Computed values

r²SCAN predicts that neutral Zn<sub>Be</sub> (site 1 of 2) in monoclinic Be<sub>2</sub>Cd<sub>2</sub>Zn<sub>3</sub>S<sub>7</sub> (space group Cm, monoclinic) (42-site supercell) has an average displacement of first-nearest-neighbor atoms away from the defect site of 0.167 angstrom and a largest displacement of a host atom of 0.179 angstrom.